DFT results

Calculations on Zr4TiN5 (space group C2/m) (-1.5% biaxial strain in the (001) plane) with DFT (PBEsol) yield a density of states within about 0.2 eV of the Fermi energy of 0.359 states/eV per atom.